{"compound": "•Ge≡O3 defect near the GeO₂/Ge(001) interface", "system": "3.7 Å into the amorphous GeO2 from interface 2, total charge 0, reaction: Ge• + HF → Ge-F + H", "method": "LC-ωPBE", "remark": "one path at one site in one model; not checked against measurements", "initial-state energy on the reaction path, measured from the bare neutral dangling bond and isolated HF [eV]": -0.38, "final-state energy, EFS, with the bare neutral dangling bond and HF in the gas phase as the energy zero [eV]": 0.65, "total-energy change from separated reactants to separated products [eV]": 0.58}
{"compound": "Ge dangling bond bonded to two Si atoms and one Ge atom near the interface between SiO₂ and fully relaxed Si₀.₂₅Ge₀.₇₅(001)", "system": "0.9 Å into the Si0.25Ge0.75 from interface 1, total charge 0, reaction: Ge• + HF → Ge-F + H", "method": "r2SCAN", "remark": "one path at one site in one model; the released atom ends up bonded, not free; an end point may not be fully relaxed; not checked against measurements", "initial-state energy on the reaction path, measured from the bare neutral dangling bond and isolated HF [eV]": -0.23, "energy of the transition state with respect to the neutral dangling bond plus free HF [eV]": 0.96}